DFT results

formula; case; functional; remark; result
amorphous 2:1:3 indium-gallium-zinc oxide; "O atom (bonded to 3 In and 1 Zn; 3.25 Å from the defect) at interstitial H (charge -1; as H on metal; nearest metals Ga at 1.6 Å, In at 2.1 Å, In at 2.9 Å, Zn at 3.4 Å and Ga at 3.7 Å)"; DFT-r2SCAN; "not checked against measurements; a learned potential made the glass; usually not the lowest form at this charge; includes a lasting rearrangement of the glass; without the cell's charged background, about 0.2 eV higher per unit of positive charge; with the core hole its sign may differ"; "O 1s XPS binding energy shift (initial-state approximation) referenced to the mean of all O sites in the defect-free film -0.20 eV; initial-state chemical shift of the O 1s XPS binding energy from the same atom's defect-free value -0.15 eV"
antiparallel bilayer of GaSe-type AlS on GaS in AbbA BaaB stacking; bottom-up stacking notation, uppercase anions, strained into a commensurate 1×1 cell; r2SCAN+rVV10; not checked against measurements; calculated band gap Eg 2.1 eV
amorphous Ga-Zn mixed oxide with a molar Ga-to-Zn ratio of 1:1; "O atom (of a hydroxyl; neighbours Ga at 1.88 Å (which has 4 O), Zn at 1.94 Å (4 O); H at 0.981 Å; 0.98 Å from the defect) at interstitial H (charge +1; as a hydroxyl; nearest metals Zn at 2.3 Å, Zn at 2.3 Å, Ga at 2.4 Å, Zn at 2.5 Å and Ga at 3.0 Å), broadening = 1 eV, energy calibrated to expt. ZnO peak"; r2SCAN with half a core hole; "such values missed their lab check; a learned potential made the glass"; "E_onset (O K-edge, σ = 0.25 Mb) 534.11 eV; centre of gravity of the oxygen K-edge X-ray absorption spectrum over 528–548 eV 540.45 eV; location of the 1st of 2 maxima in the O K-edge absorption cross-section 539.7 eV; E_peak (O K-edge XAS, 2nd of 2 peaks) 546.4 eV"
decomposition of surface-bound SiICH₃ to surface-bound SiCH₃ and I on Si-terminated ZrSi₂(021) (c < a < b); -; optB88-vdW//rev-vdW-DF2; the same calculation in rev-vdW-DF2 missed its lab check; activation energy from the adsorbed reactant 0.13 eV
(2×1) Si(100) with Br on every dimer atom, one each; "etch step (*Si)2SiBr2 + Br(g) → (*Si)SiBr3 + *Si• (Br• breaking the Si-Si back bond; once the site has reacted with 1 Br2), in-plane supercell area: 1.18 nm2"; r2SCAN+rVV10; "not checked against measurements; includes the strain of a crowded layer; one ligand starts as a bridge to another atom; other bonds change too; without the halogen atom's spin-orbit coupling"; ΔE_rxn (separated reactants → product) -1.36 eV
hexagonal GaN; Cd at the Ga position neighboring Cd at the Ga position, global-minimum configuration found for each charge state; DFT-HSE06; not checked against measurements; "P_min (q = 0), lowest principal value of the elastic dipole tensor Pij (P > 0 for expansion) 18.6 eV; median of the three elastic dipole tensor eigenvalues for the defect with charge 0 (positive when the crystal tends to expand) 19.0 eV; P1 in the 0 charge state (elastic dipole principal values ordered P1 ≥ P2 ≥ P3, positive for dilatation of the crystal) 24.9 eV"
amorphous Ga-Zn mixed oxide with a molar Ga-to-Zn ratio of 2:1; "Ga atom (neighbours O at 1.88, 1.93 and 1.97 Å; H at 1.84 Å; nearest metal Ga at 2.93 Å; 1.84 Å from the defect) with the most spin in its sphere at an O vacancy with one H 3.0 Å away (charge 0; as H on metal; the missing O was bonded to 2 Ga and 2 Zn; the metals nearest to the vacant site are Ga at 1.9 Å, Zn at 2.1 Å, Ga at 2.1 Å, Zn at 3.2 Å and Ga at 3.2 Å)"; HSE06 on r2SCAN geometries; "not checked against measurements; a learned potential made the glass; this method's Ga and In couplings were 30 to 70% too small in two measured radicals; the isotropic part lacks core polarization; this form is never the stable one in HSE06"; "A_iso(⁶⁹Ga) 2386 MHz; ⁶⁹Ga hyperfine tensor eigenvalue closest to zero 2315 MHz; principal ⁶⁹Ga HFCC (middle in magnitude) 2320 MHz; principal ⁶⁹Ga hyperfine coupling constant of largest magnitude 2523 MHz"
the reaction HCOOH* → CHOH* + O* on Ir(111) precovered with 1.9 (EtCp) per nm²; 1.61 nm² cell; RPBE//rev-vdW-DF2; "it binds differently on the clean surface; the clean surface's cell may differ in width"; ΔΔE_TS (covered − clean, each vs. gas phase) 0.46 eV